{"formula": "TaNb3P4", "sg": "P1", "case": "P1 order with 44% unlike pairs", "xc": "MACE-MPA-0 (machine-learned potential)", "energy relative to the Cm ordering [meV/atom]": 1.043}
{"formula": "SnGeO4", "sg": "Cmmm", "xc": "r²SCAN", "V/N [Å^3/atom]": 10.7}